DFT results

crystal & space group & method & E_f [eV/atom] \\
\hline
ordered Be3As1.5P0.5 & P4_2/nmc & r2SCAN & -0.21 \\